Calculated properties

Q: What does HSE03 give for CeHf₃O₈ in #221 (remark: doubtful: it includes the strain energy of another functional's geometry)?
A: The energy of mixing from CeO2 and HfO2 in the Fm-3m structure is 47.06 meV/atom.

Q: What does HSEsol give for Ce₃HfO₈ in #221 (remark: doubtful: it includes the strain energy of another functional's geometry)?
A: The energy of mixing from CeO2 and HfO2 in the Fm-3m structure is 45.53 meV/atom.